Compound	Symmetry	Case	Method	Remark	Result
monoclinic Zr$_{2}$O$_{2}$STe	P2$_{1}$	(100)-oriented surface, 17.4 Å thin film	DFT-LDA	-	ionization potential 5.5 eV
tetragonal Sn$_{5}$GeSi$_{2}$	I$\bar{4}$2m	-	PET-OMat-S (machine-learned potential)	-	shear modulus (Hill average) 28.42 GPa; Young's modulus (Hill average) 70.09 GPa; highest zone-centre vibration of the computed cell 309.1 cm⁻¹; energy of mixing from Ge3Si and Sn3Si in the P-4m2 structure 7.412 meV/atom; Poisson's ratio (Hill average) 0.233; Vickers hardness (empirical estimate) 4.292 GPa
monoclinic HfTiCl$_{8}$	P2	Nb at the Ti position (Nb$_\text{Ti}$), on 1 of 4 sublattice sites	PBE+D3(BJ)	-	net spin moment of the cell 1 μB; largest spin moment on one atom 0.489 μB
monoclinic Pb$_{3}$Cd$_{3}$Se$_{2}$STe$_{3}$	Cm	-	RPBE	doubtful	mean electron effective mass 0.18 electron masses